Calculated properties

melt-quenched amorphous InGaZnO₄ (quench rate 270 K/ps), In atom (bonded to 5 O; 3.39 Å from the defect) at an O vacancy holding one H (charge +1; as H on metal; the missing O was bonded to 1 In, 1 Ga and 2 Zn; nearest metals Zn at 1.6 Å, In at 2.2 Å, Zn at 2.6 Å, Ga at 3.1 Å and In at 3.4 Å) by HSE06 on r2SCAN geometries (remark: such values missed their lab check, which had only other elements; a learned potential made the glass; includes a lasting rearrangement of the glass; the sign means little, as η is near 1) => quadrupole coupling C_Q of ¹¹⁵In -124 MHz
atomic O adsorbed on α-cristobalite SiO2(101) with 2.4 OSiMe3 and 2.4 OH per nm², 0.61 adsorbates per nm² by r2SCAN+rVV10 (remark: not checked against measurements; distant slab atoms move, so it may depend on the cell's size; one of several forms of this termination; at best metastable, as a reacted form is lower in r2SCAN+rVV10; a bond of the surface opens) => adsorption energy (negative if bound) -1.49 eV, adsorption energy (against half a free O2 molecule) 1.34 eV